With PBEsol, we obtain for Sn_Al substitution at the Σ3 (112)[1-10] STGB in CsCl-type RuAl (solute coverage of 1.15 nm⁻²) (remark: not checked against measurements) a segregation energy from the same sort of site in bulk RuAl (negative if bound) at the most stable site of -0.11 eV.